Computed values

According to DFT-r2SCAN, a Zn atom (bonded to 5 O; to 4 O without the defect; 3.60 Å from the defect) at an O vacancy holding two H (charge 0; as two H on metals; the missing O was bonded to 3 In; nearest metals In at 2.0 Å, In at 2.4 Å, In at 2.5 Å, In at 2.6 Å and In at 3.1 Å) in a-In–Ga–Zn–O with cation ratio In:Ga:Zn = 5:1:6 (remark: not checked against measurements; a learned potential made the glass; includes a lasting rearrangement of the glass; with the core hole its sign may differ) has a ΔEB(Zn 1s, initial state) with respect to the pristine-film Zn average of 0.06 eV and an initial-state Zn 1s core-level shift (CLS) from the same atom's binding energy in the pristine structure of -0.18 eV. According to rev-vdW-DF2, SiH2(NHtBu)2 adsorbed on bare Ir(111) (coverage 0.63 per nm², reacted: split into SiC8H20N2 (on Ir) and 2 × H (on Ir), 2 Si-H bonds opened) (remark: the same calculation in r2SCAN+rVV10 missed its lab check; other products may be lower) has a reactive adsorption energy from the gas (negative if exothermic) of -3.91 eV. According to DFT-r2SCAN, an O atom (bonded to 1 In and 3 Ga; 2.77 Å from the defect) at an O vacancy holding two H (charge +2; as one H on metal and a hydroxyl; the missing O was bonded to 2 In, 1 Ga and 1 Zn; nearest metals Zn at 1.9 Å, In at 2.2 Å, Ga at 2.4 Å, In at 2.6 Å and Zn at 3.2 Å) in a-In–Ga–Zn–O with cation ratio In:Ga:Zn = 2:1:2 (remark: not checked against measurements; a learned potential made the glass; without the cell's charged background, about 0.2 eV higher per unit of positive charge; with the core hole its sign may differ) has a ΔEB(O 1s, initial state) with respect to the pristine-film O average of 0.42 eV and an initial-state O 1s core-level shift (CLS) from the same atom's binding energy in the pristine structure of 0.03 eV. According to PBE0-D3(BJ)/SMD//B3LYP-D4, the reaction of the SiO2 model cluster SiF3-OSiH3 with two molecules of HF in water that breaks the Si–O bond (3 further explicit waters, etchant at 1 mol/L, its parts already together, associative path) (remark: this method missed its lab check) has a Gibbs energy change ΔG for forming the prereaction complex from the separated reactants at 25 °C of 26.0 kJ/mol, a relative Gibbs energy of TS1 (Si-F bond forming and H transfer, 25 °C, separated reactants taken as zero) of 30.3 kJ/mol, a free energy of intermediate 1 (adduct) at 25 °C with respect to the separated reactants of 13.6 kJ/mol, a ΔG(TS2) vs. separated reactants (Si–F formation, 2 H transfers, 25 °C) of 39.5 kJ/mol, a relative free energy at 25 °C of the adduct formed as the second intermediate, with the sum of the isolated reactants set to zero of 3.5 kJ/mol and a TS3 free energy vs. free reactants (H transfer with Si-O bond rupture, 25 °C) of 22.4 kJ/mol. According to DFT-r2SCAN, chlorine trapped by the aluminum vacancy in cubic Ru-Al compound RuAl (space group Pm-3m) (Cl next to 8 Ru and 6 Al) has an energy quantum of the softest of the three localised chlorine vibrations with the host held fixed of 20 meV, a ħω_2 of Cl in the frozen host (ω1 ≤ ω2 ≤ ω3) of 20 meV and a ħω_max of the three Cl modes (fixed host) of 20 meV. According to ωB97M-V//r2SCAN+rVV10, RuO4 adsorbed on Si(111), with one H on each top Si atom (coverage 0.87 per nm², reacted: split into Ru (on Si), 2 × OH (with H from the surface, on Si) and 2 × O (on Si), 4 Ru-O bonds opened) (remark: not checked against measurements; other products may be lower) has a reactive adsorption energy from the gas (negative if exothermic) of -8.05 eV. According to ωB97M-V//ωB97X-D3(BJ), the gas-phase dissociative electron attachment e⁻ + SiH2(OMe)2 → SiH2(OMe) + OCH3⁻ (remark: not checked against measurements) has a thermochemical threshold Eth(0 K) of 3.56 eV. At the LAK on r2SCAN geometries level, an O atom (bonded to 4 In at 2.10 to 2.41 Å) in a-In–Ga–Zn–O with cation ratio In:Ga:Zn = 2:1:1 (defect-free, quenched sample 5) (remark: such values missed their lab check; a learned potential made the glass) shows an electric quadrupole coupling constant C_Q of the O-17 nucleus of 1.61 MHz. At the DFT-r2SCAN level, an In atom (bonded to 5 O; to 6 O without the defect; 2.49 Å from the defect) at interstitial H (charge -1; as a hydroxyl; nearest metals In at 2.4 Å, Zn at 2.5 Å, In at 2.5 Å, In at 2.8 Å and In at 2.9 Å) in a-In–Ga–Zn–O with cation ratio In:Ga:Zn = 4:1:1 (remark: such values missed their lab check, which had only other elements; a learned potential made the glass; metals trap two of the electrons, and in HSE06 such forms are almost never as stable as charge +1; includes a lasting rearrangement of the glass; the sign means little, as η is near 1) shows a ¹¹⁵In quadrupolar coupling constant C_Q of -185 MHz and a quadrupolar asymmetry parameter ηQ of 0.95. At the r2SCAN with semicore states level, an O atom (bonded to 2 In and 1 Ga at 1.84 to 2.26 Å) in a-InGaZnO4 model prepared by cooling at 270 K/ps (defect-free, quenched sample 8) (remark: such values missed their lab check; a learned potential made the glass) shows an electric quadrupole coupling constant C_Q of the O-17 nucleus of 4.13 MHz. According to RPBE + transition-state theory with r2SCAN vibrations, the Sc vacancy on Al-terminated L12 Al3Sc(110) (ideal cut, lowest-energy termination) (remark: the same calculation in r2SCAN missed its lab check on pure metals' adatoms; a lower path may exist) has a log10 of the defect diffusivity along [001] in cm²/s at 300 °C of -17.2, a log10 surface mass diffusivity δD [cm³/s], stoichiometric crystal, [001] direction, 100 °C of -45.8, a log10 surface mass diffusivity δD [cm³/s], stoichiometric crystal, [001] direction, 300 °C of -32.2 and a log10 surface mass diffusivity δD [cm³/s], stoichiometric crystal, [001] direction, 400 °C of -28.4. According to DFT-PBEsol, wurtzite Al0.75Sc0.25N doped with O (6.25% of anion sites), charge-compensated by cation vacancies (2.08% of cation sites) (stress-free, one quasi-random Al35Sc12N45O3 cell) has a static dielectric constant perpendicular to c at fixed strain of 9.38 and a low-frequency dielectric constant for E ∥ c, clamped cell of 12.33. According to DFT-r2SCAN, polar orthorhombic (Pca21) ZrO2 with Ta on 6.25% of the cation sites and N on 3.12% of the anion sites (stress-free, one quasi-random Zr30Ta2O62N2 cell) (remark: not checked against measurements) has a lattice parameter a of 5.282 Å, a unit-cell parameter b of 5.061 Å and a unit-cell parameter c of 5.093 Å. At the DFT-PBEsol level, Hf0.5Zr0.5O2 (polar orthorhombic Pca2₁) doped with Ca on 6.25% of the cation sublattice and charge-balanced by vacancies on 3.12% of O sites (stress-free, one quasi-random Hf15Zr15Ca2O62 cell, single domain, axis 1 the long one and 3 along the polarization as counted from fluorite) (remark: not checked against measurements) shows a C44 of 78 GPa, a C55 of 72 GPa and a C66 of 102 GPa. At the HSE06 on r2SCAN+rVV10 geometries level, t-HfO2:Mg (P42/nmc) with 3.12% Mg on the cation sublattice and 1.56% charge-compensating V_O on the O sublattice (clamped to the polar phase's (001) plane at 0% biaxial strain, in its own lowest orientation, one quasi-random Hf31MgO63 cell) (remark: not checked against measurements; the tetragonal cell is distorted, and is tetragonal only on average) shows a theoretical bandgap (counting any defect levels) of 5.79 eV. At the ωB97M-V//ωB97X-D3(BJ) level, the reaction MoCl(CO)4(g) + e⁻ → MoCl(CO)3⁺(g) + CO(g) + 2e⁻ (remark: not checked against measurements; far from the other functionals) shows a thermochemical threshold Eth(0 K) of 9.09 eV. At the DFT-HSE06 level, interstitial oxygen in amorphous indium gallium zinc oxide (In:Ga:Zn = 3:1:2) (at a site where it rests at charge 0 as a peroxide ion, with O bonded to Ga at 1.89 Å, In at 2.25 Å, and O bonded to In at 2.29 Å, In at 2.31 Å, Fermi level at the conduction band minimum, against ½O2) (remark: a learned potential made the glass; not checked against measurements, and a related check on crystals missed; one site in one model) shows a defect formation energy E^f[X^q] for q = 0 of 0.73 eV and a defect formation energy E^f[X^q] for q = -2 of -0.74 eV. According to RPBE, the interface between two B20 CoSi(001) slabs with 7.8 interfacial F atoms per nm² (listed from the bottom up, close-packed rows parallel) (remark: the same calculation in r2SCAN missed its lab check; an idealized interface; the parted faces rebuild; a small or negative work is unsure) has a work of separation at the weakest cut of 0.10 J/m2. According to ωB97M-V//ωB97X-D3(BJ), gaseous WF4 (name: tungsten tetrafluoride) has a W 5d weight in the hole orbital created by vertical ionization of 67 %, a W 6s weight in the hole orbital created by vertical ionization of 27 %, a F 2p weight in the hole orbital created by vertical ionization of 5 % and a r_rms (ionized orbital, vertical ionization) of 1.4 Å. According to PBE0-D3(BJ), gaseous SbEt2 has a permanent electric dipole moment of 1.04 D, a HOMO energy level of -5.53 eV, a theoretical HOMO-LUMO energy gap of 3.14 eV, a ZPE correction to the electronic energy of 340.7 kJ/mol, a S°(298 K) of 378 J/(mol K) and a harmonic IR peak position of the most intense band of 3034 cm-1. At the scalar-relativistic PBE0 level, the isolated neutral O–As diatomic system (lowest electronic state found, head-on collision, by centre-of-mass energy) (remark: not checked against measurements) shows a minimum approach distance at an energy of 1000 eV of 0.4038 Å and a minimum approach distance at an energy of 3000 eV of 0.2593 Å. At the r2SCAN+rVV10 level, one Ne atom in HfSiO4 with an amorphous structure (at one cell's bottleneck, in a ring of 3 Hf, 2 Si and 5 O atoms, centred 2.01 Å from the nearest atom of the undisturbed glass, closest contact Ne to O 2.39 Å) (remark: a learned potential made the glass) shows a length of the jump through the saddle point of 5.4 Å, a maximum net host-atom displacement Δr_max for the jump of 0.2 Å, a ΔE‡ for that one hop from the shallower to the deeper site (coarser settings) of 0.59 eV and an activation energy for that single hop out of the deeper well (coarser computational settings) of 0.85 eV. According to RPBE//r2SCAN+rVV10, the removal of one surface atom as Pt(g) on Pt(111) + 1.2 O/nm² (adsorbed on the bare surface) (0.80 nm² cell) (remark: not checked against measurements; an upper bound; r2SCAN+rVV10's magnetism here may be an artefact) has a minimum removal energy over the sites sampled, any ligands coming from the surface of 5.59 eV. At the B2GP-PLYP-D3(BJ)//ωB97X-D3(BJ) level, the gas-phase dissociation GeMe2I2 → GeMeI2 + CH3 (remark: not checked against measurements) shows a bond dissociation energy (BDE) at 0 K of 3.15 eV.